{"compound": "PbZnS₂", "space_group": "Pmn2₁, no. 31", "method": "r2SCAN+rVV10", "formation energy [eV per atom]": -0.68}
{"compound": "BaMg₅P₄", "space_group": "P3̄m1, no. 164", "system": "+2.25% uniaxial deformation along [11̄00]", "method": "GGA-PBEsol", "lowest optical phonon at the zone centre (negative if imaginary) [cm⁻¹]": 72.12, "mean electronic relative permittivity": 9.195, "long-wavelength refractive index (mean over directions)": 3.032}
{"compound": "SnSi₅", "space_group": "I4̄m2, no. 119", "system": "at 4.5 GPa", "method": "SCAN0", "calculated smallest direct gap [eV]": 1.684}
{"compound": "MgScAlS₄", "space_group": "Imma, no. 74", "method": "GGA-PBEsol", "remark": "without LO-TO splitting", "highest zone-center phonon frequency [cm⁻¹]": 420}
{"compound": "ScHfP₂", "space_group": "P4/mmm, no. 123", "method": "HSE", "remark": "without LO-TO splitting", "highest zone-center phonon frequency [cm⁻¹]": 364}
{"compound": "Sc6BiSbPS3", "space_group": "C2", "method": "r²SCAN", "density of states within about 0.4 eV of the Fermi level [states/eV per atom]": 0.419, "highest zone-centre vibration of the computed cell [cm⁻¹]": 311.2, "energy of mixing from Sc6Bi2PS3 and Sc6Sb2PS3 in the C2/m structure [meV/atom]": 0.584}
{"compound": "Al₄P₂AsSb", "space_group": "R3m, no. 160", "method": "PET-OMAD-S (machine-learned potential)", "formation energy [eV per atom]": -0.38}
{"compound": "TaAuPtNi", "space_group": "I-4m2", "method": "HSE", "calculated band gap [eV]": 0.00}
{"compound": "Ba4Hf3ZrO12", "space_group": "P4/mmm", "method": "r²SCAN", "density [g/cm³]": 7.752, "mean distance to the nearest neighbour [Å]": 2.263, "lattice constant a [Å]": 4.184, "lattice constant c [Å]": 16.74, "mean distance from the Zr site to its 6 nearest neighbours [Å]": 2.098}
{"compound": "Mg₆TaNbN₆", "space_group": "Amm2, no. 38", "method": "r²SCAN", "volume [Å³ per atom]": 13.1}
{"compound": "Ti4CN3", "space_group": "P-3m1", "method": "r²SCAN", "density [g/cm³]": 5.272, "mean distance to the nearest neighbour [Å]": 2.117, "lattice constant a [Å]": 2.953, "lattice constant c [Å]": 10.24, "mean distance from the Ti site to its 6 nearest neighbours [Å]": 2.132}
{"compound": "GeSi₇C₂", "space_group": "R3m, no. 160", "method": "r²SCAN", "lowest optical phonon at the zone centre (negative if imaginary) [cm⁻¹]": 85.85}